First-principles data

Zr2Zn3 (Fdd2, No. 43); optPBE-vdW; DOS near E_F (about ±0.2 eV): 0.988 states/eV per atom
ZnVO3(001) slab (P-1, No. 2), film 10.0 angstroms in thickness; DFT (PBEsol); largest on-site spin moment: 0.814 μB
Mn4Ga4AlIn3 (Imm2, No. 44); MACE-MPA-0 (machine-learned potential) (remark: not the ground state); formation energy from the elements: -0.07 eV per atom
Zr2AlSi2(100) slab (Immm, No. 71), film 5.8 angstroms in thickness; r²SCAN+SOC (remark: doubtful: it includes the strain energy of another functional's geometry); surface energy γ: 1.92 J/m^2
aluminum carbide (C2/m, No. 12); LAK; computed band gap: 1.95 eV [experiment: Al4C3 (R-3m): band gap = 3.0 eV (approximate value)]
AgBiSTe (P4/nmm), (100) surface, 9.4 Å film; DFT (PBEsol); VBM depth below vacuum: 5.06 eV
GaAl3P3As(11-20) slab (P3m1, No. 156), film 9.7 angstroms in thickness; DFT-LDA; CBM depth below vacuum: 4.15 eV
Ga4Se3S (Pmc21), sheet, 2 layers; HSE06+D3 (remark: doubtful); VBM depth below vacuum: 6.23 eV